Task: estimate the rVV10 result for TiMoTe4 (P-6m2, hexagonal).
Answer: theoretical band gap 0.0 eV